Simulation summary

Task: estimate the LDA result for PbTiS3 [R3m] (+3% uniaxial strain along [11-20]).
Answer: strain energy per atom 5.095 meV per atom and σ (uniaxial, tension positive) 2.509 GPa

Q: What does PET-MAD-S 1.6 (machine-learned potential) give for orthorhombic GeSi$_2$O$_6$ [C222] (-1.5% biaxial strain in the (001) plane)?
A: The strain energy per atom is 2.486 meV per atom and the mean in-plane normal stress in the tension-positive convention is -1.812 GPa.

Q: What does MACE-MPA-0 (machine-learned potential) give for tetragonal Ba$_3$HfTi$_2$O$_9$ [P4mm] (-1% uniaxial strain along [001]) (remark: doubtful)?
A: The strain energy per atom is 0.424 meV per atom and the σ (uniaxial, tension positive) is -1.098 GPa.

Task: estimate the r2SCAN result for K6Si2O7 [P21/c] (+1.5% biaxial strain in the (100) plane).
Answer: strain energy per atom 1.753 meV per atom and mean in-plane normal stress in the tension-positive convention 1.251 GPa

Task: estimate the PET-OMat-S (machine-learned potential) result for CuAu-ordered InGaSb2 [P-4m2] (+1.6% uniaxial strain along [100], other dimensions held).
Answer: strain energy per atom 1.871 meV per atom and σ (uniaxial, tension positive) 1.099 GPa

Q: What does GFN1-xTB (tight binding) give for monoclinic Ga$_3$AlPAs$_3$ [Cm] (+2.4% biaxial strain in the (010) plane)?
A: The strain energy per atom is 9.168 meV per atom and the mean in-plane normal stress in the tension-positive convention is 2.665 GPa.

Q: What does MACE-MPA-0 (machine-learned potential) give for orthorhombic Ta$_2$IrCo$_5$ [Amm2] (-2.4% biaxial strain in the (010) plane)?
A: The strain energy per atom is 18.31 meV per atom and the mean in-plane normal stress in the tension-positive convention is -9.400 GPa.

Q: What does PBE give for monoclinic GeSi$_2$N$_4$ [P2$_1$/m] (+1.6% biaxial strain in the (001) plane) (remark: doubtful)?
A: The strain energy per atom is 6.647 meV per atom.